Hg4PbS2Se3 (space group Imm2, #44); GGA-PBEsol; formation energy per atom: -0.18 eV atom⁻¹